Simulation summary

DFT-r2SCAN run on Zn₅Zr₄Ca (P4/mmm), (110)-oriented surface, 9.5 Å film finished: surface energy γ = 1.47 J/m2
DFT-PBEsol run on Au₄Si (I4̄2m), (110)-oriented surface, 15.9 Å film finished: surface energy γ = 1.05 J/m2
MACE-MPA-0 (machine-learned potential) run on Au₂MgBa (R3̄m), (101̄0)-oriented surface, 8.1 Å film finished: surface energy γ = 0.62 J/m2
DFT-PBEsol run on AlAgZr₂ (I4/mmm), (100)-oriented surface, 8.6 Å film finished: surface energy γ = 1.70 J/m2
EAM (force field) run on Cu₂PtFe (I4̄m2), (100)-oriented surface, 7.4 Å film finished: surface energy γ = 2.14 J/m2
SG4 run on SnIn₄ (P4/nbm), (101)-oriented surface, 9.2 Å film (remark: doubtful: it includes the strain energy of another functional's geometry) finished: surface energy γ = 0.46 J/m2
PET-OMat-S (machine-learned potential) run on ordered GaP₀.₂As₀.₆Sb₀.₂ (R3m), (112̄0)-oriented surface, 6.1 Å film finished: surface energy γ = 0.54 J/m2
PBEsol+D4+SOC run on CsSrCl3 (P4/mbm), (100) surface, 7.8 Å film finished: surface energy γ = 0.28 J/m2
DFT-PBEsol run on Pb₂Ti₆O (P3̄m1), (101̄0)-oriented surface, 15.4 Å film finished: surface energy γ = 1.42 J/m2
DFT-PBEsol run on ZnZr₂C (Cmcm), (001)-oriented surface, 6.8 Å film finished: surface energy γ = 1.78 J/m2
DFT-PBEsol run on Al₄La₃Ge₂ (C2/m), (010)-oriented surface, 4.3 Å film finished: surface energy γ = 1.23 J/m2
DFT-r2SCAN run on Ru₃Ti₂Sb₂ (R3m), (112̄0)-oriented surface, 10.9 Å film finished: surface energy γ = 1.81 J/m2
DFT-r2SCAN run on Ga₄CuY₅ (P4/mmm), (110)-oriented surface, 4.9 Å film finished: surface energy γ = 1.07 J/m2
DFT-PBEsol run on Ga₃PAs₂ (Cmc2₁), (010)-oriented surface, 10.2 Å film finished: surface energy γ = 0.59 J/m2
DFT-r2SCAN run on BiSc₂Se (R3̄m), (101̄0)-oriented surface, 6.9 Å film finished: surface energy γ = 0.72 J/m2
CHGNet 0.3.0 (machine-learned potential) run on VTiNb₂O₈ (Cmmm), (100)-oriented surface, 9.9 Å film finished: surface energy γ = 0.71 J/m2
rMS-RPBEl run on RhIrW₂ (I4/mmm), (100)-oriented surface, 7.7 Å film (remark: doubtful: it includes the strain energy of another functional's geometry) finished: surface energy γ = 3.53 J/m2
DFT-PBEsol run on InPdHf (P6̄2m), (101̄0)-oriented surface, 13.1 Å film finished: surface energy γ = 1.87 J/m2
OFR2 run on RuMoGe₄ (P2₁/m), (100)-oriented surface, 6.3 Å film (remark: doubtful: it includes the strain energy of another functional's geometry) finished: surface energy γ = 1.43 J/m2
DFT-r2SCAN run on ZnSr₂Ba (P4/mmm), (110)-oriented surface, 11.2 Å film finished: surface energy γ = 0.41 J/m2
EAM (force field) run on Al (I4/mmm), (110)-oriented surface, 10.0 Å film (remark: doubtful) finished: surface energy γ = 0.95 J/m2; vs expt.: Al (Fm-3m): mean surface energy 0.98 J/m² (solid-vapor surface)
Vashishta (force field) run on InP (P4₂/mnm), (100)-oriented surface, 14.3 Å film finished: surface energy γ = 0.32 J/m2; vs expt.: InP (F-43m): surface energy 0.86 J/m² ((110) face, fracture surface energy)
DFT-r2SCAN run on Fe₄NbHf₅ (P4/mmm), (101)-oriented surface, 9.2 Å film (remark: doubtful: it includes the strain energy of another functional's geometry) finished: surface energy γ = 2.55 J/m2
HISS+SOC run on CdPb₅S₆ (C2/m), (010)-oriented surface, 12.3 Å film (remark: doubtful: it includes the strain energy of another functional's geometry) finished: surface energy γ = 0.23 J/m2
SevenNet-0 (machine-learned potential) run on PtNi2Cu3 (P-6m2), (11-20) surface, 7.7 Å film finished: surface energy γ = 1.53 J/m2
rev-vdW-DF2 run on AgMgBa (Pnma), (001)-oriented surface, 13.5 Å film (remark: doubtful: it includes the strain energy of another functional's geometry) finished: surface energy γ = 0.62 J/m2
HSEsol run on AgAuZrHf (P4mm), (110)-oriented surface, 7.3 Å film (remark: doubtful: it includes the strain energy of another functional's geometry) finished: surface energy γ = 1.82 J/m2
PET-OMat-S (machine-learned potential) run on Mo₃ZrHf₂N₆ (P6̄2m), (101̄0)-oriented surface, 13.2 Å film finished: surface energy γ = 1.87 J/m2
DFT-PBEsol run on Ag2ZnGeS4 (Pmn21), (010) surface, 13.9 Å film finished: surface energy γ = 0.24 J/m2
MACE-MPA-0 (machine-learned potential) run on MnP-type FeAs (Pnma), (001)-oriented surface, 11.8 Å film (remark: not the ground state) finished: surface energy γ = 1.35 J/m2
DFT-r2SCAN run on SrMgPd2 (R-3m), (10-10) surface, 7.8 Å film finished: surface energy γ = 0.99 J/m2
rev-vdW-DF2 run on CaPd4P2 (P42/mnm), (001) surface, 9.2 Å film (remark: doubtful: it includes the strain energy of another functional's geometry) finished: surface energy γ = 1.44 J/m2